First-principles data

orthorhombic Cu2GeSe3 (space group Imm2)
functional: PET-MAD corrected by r2SCAN, by classical dynamics
remark: an upper limit
log₁₀ of the 600 K Cu self-diffusivity D* (defect-free lattice, may be an upper limit): -8.57 log₁₀ of cm²/s

cubic Cu2Se, element: Cu, temperature: 600, vacancies: 0
functional: PET-MAD corrected by r2SCAN, by classical dynamics
log₁₀ of the 600 K Cu self-diffusivity D* (defect-free lattice, may be an upper limit): -4.85 log₁₀ of cm²/s
Arrhenius barrier E_act for Cu diffusion in the ideal crystal, by MD with a DFT-corrected force field: 0.17 eV

YCu3S3 (space group #148), element: Cu, temperature: 600, vacancies: 0
functional: PET-MAD corrected by r2SCAN, by classical dynamics
remark: from simulated cells that differ widely
log₁₀ of the 600 K Cu self-diffusivity D* (defect-free lattice, may be an upper limit): -7.96 log₁₀ of cm²/s
log₁₀ Cu-ion conductivity (or upper bound) of the defect-free crystal at 600 K from MD with a DFT-corrected potential: -3.41 S/cm